When hydrogen interstitial (H_i) in amorphous In-Sn oxide with In:Sn = 5:1 is calculated with HSE06 (relaxed in HSE06) (remark: a learned potential made the glass; not checked against measurements; some of its traps are shallow in r2SCAN, and may ionise in a larger cell), the standard deviation across sites of the energy of a hydroxyl next to two trapped electrons relative to the hydride in charge state -1 is 0.50 eV.